Simulation summary

| Crystal | System | Method | Remark | Result |
|---|---|---|---|---|
| amorphous HfO2 with 6.7 OH per nm² | reaction SiMe3(NHSiMe3) → SiMe3* + NHSiMe3* (with one of the surface's OH pulled off it and onto the Si, so that the unit has no bond to the surface; SiMe3(NHSiMe3) = hexamethyldisilazane), 1.19 nm² cell, gas at 10 Pa | transition-state theory on HSE06-D3(BJ)//r2SCAN+rVV10 | r2SCAN+rVV10 missed its lab check on sticking probabilities; one patch of a glass that a learned potential made; with estimated vibrations | log10 of the rate constant of the reaction from the adsorbed state in s⁻¹ (250 °C) -0.8 |
| NH/TiN(111) (1 ML, adsorbed at the next-layer N sites) | reaction MoF6 → MoF5* + F*, A = 0.93 nm², P = 10 Pa | transition-state theory on rev-vdW-DF2//r2SCAN+rVV10 | this method missed its lab check on sticking probabilities; a structure isn't fully relaxed; crowded by its periodic images; the adsorbed molecule is an ion; the product can fall back, so it assumes a further step that takes 1 s | log10 of the net rate per site in s⁻¹, ignoring competing reactions (150 °C) -9.3; log10 of the net rate per site in s⁻¹, ignoring competing reactions (250 °C) -7.6; log10 of the net rate per site in s⁻¹, ignoring competing reactions (350 °C) -6.4; log10 of the net rate per site in s⁻¹, ignoring competing reactions (450 °C) -5.9 |
| amorphous SiO2 with 4.1 OH per nm² | reaction O-H* + HfCl4 → O-HfCl3* + HCl at a full inhibitor layer of (tert-butyl)(dimethylamino)dimethylsilane (bound by SiMe2(tBu)(NMe2) + H* → SiC6H15* + C2H7N; 2.1 per nm²), 1.45 nm² cell, gas at 10 Pa | transition-state theory on r2SCAN+rVV10 | not checked against measurements; one patch of a glass that a learned potential made; the slab has a lower form; with estimated vibrations | log10 of the net rate per site in s⁻¹, ignoring competing reactions (150 °C) -0.9; log10 of the net rate per site in s⁻¹, ignoring competing reactions (250 °C) -0.9; log10 of the net rate per site in s⁻¹, ignoring competing reactions (350 °C) -0.8 |
| bare W(110) surface | (cyclopentadienyl)tris(dimethylamido)hafnium adsorbed on a full inhibitor layer of hexanethiol (bound by HexSH → C6H13S* + ½ H2; 6.1 per nm²), A = 1.48 nm², P = 10 Pa | transition-state theory on r2SCAN+rVV10 | not checked against measurements; with estimated vibrations | log10 of the equilibrium fractional coverage by the intact molecule, ignoring reactions (250 °C) -10.5 |